DFT results

Calculations on TiTaCo4Ir2 (Pmm2) with PET-OMat-S (machine-learned potential) yield an average volume per atom of 12.9 Å³ per atom.

Calculations on Zr4Mo3 (C2/m) with DFT (LDA) yield a DOS near EF (about ±0.2 eV) of 1.206 states/eV per atom.

Calculations on RbTaCl6 (R-3m) with DFT-r2SCAN yield an average electron effective mass of 1.82 m0.

With SCAN+rVV10, we obtain for Si3GeC2 (Cmc21) (+1% uniaxial strain along [100]) an average electron effective mass of 0.31 m0.